DFT results

| Formula | Symmetry | System | Method | Remark | Result |
|---|---|---|---|---|---|
| Pb2BiTaO6 | Pmm2 | - | r²SCAN | doubtful: it includes the strain energy of another functional's geometry | ΔEf -1.9 eV/atom |
| HfSiN2 | P-6m2 | - | GGA-PBEsol | - | DOS at EF 0.111 states/eV per atom |
| Hf4SnGeSi2O16 | P-4m2 | +1.6% uniaxial strain along [001], other dimensions held | GGA-PBEsol | - | average nearest-neighbor distance 1.805 Å; shortest bond length from O to its first coordination sphere 1.648 Å; longest center-to-vertex distance in the O coordination polyhedron 2.414 Å |
| ScMn6Sn6 | P6/mmm | - | GGA-PBE | - | ΔEf -0.1 eV/atom |
| SiSn | P3m1 | - | GGA-PBEsol | - | isotropic shear modulus μ (Hill approximation) 35.94 GPa; Hill-averaged Young's modulus 90.22 GPa; stiffness matrix element C11 113.7 GPa; stiffness matrix element C12 39.41 GPa; stiffness matrix element C13 27.93 GPa; stiffness matrix element C33 134.9 GPa |
| Cd2ZnTe3 | P3m1 | -2.4% biaxial strain in the (0001) plane | GGA-PBE | - | V/N 33 Å3/atom |
| ordered InSe0.5S0.5 | R3m | +2.25% shear strain between [1-100] and [0001] | HSE06@PBE | - | calculated Eg (direct) 0.931 eV |
| ScGaBi2O6 | R3 | +1.6% uniaxial strain along [11-20] | LDA | - | calculated Eg (direct) 3.013 eV |
| AgCuSn | I4/mmm | -1% uniaxial strain along [110] | r²SCAN | - | lattice constant a 4.169 Å; c 12.66 Å; calculated density 8.755 g/cm3; average nearest-neighbor distance 2.712 Å; shortest bond length from Ag to its first coordination sphere 2.694 Å; longest center-to-vertex distance in the Ag coordination polyhedron 2.969 Å |
| ordered Sn0.25Si0.75O2 | Cmmm | - | GGA-PBE | - | V/N 9 Å3/atom |
| MnCoF4 | Cmmm | +0.8% uniaxial strain along [100] | GGA-PBEsol | - | longest center-to-vertex distance in the F coordination polyhedron 2.106 Å; average Poisson strain -0.190 % |
| NbSe2 (niobium diselenide) | - | isolated sheet, +2.4% uniaxial strain in its plane, at right angles to a shortest lattice vector | GGA-PBEsol | - | average nearest-neighbor distance 2.586 Å; thickness d from the bottommost to the topmost atom 3.323 Å; shortest bond length from Nb to its first coordination sphere 2.586 Å; longest center-to-vertex distance in the Nb coordination polyhedron 2.604 Å; in-plane transverse strain -0.800 % |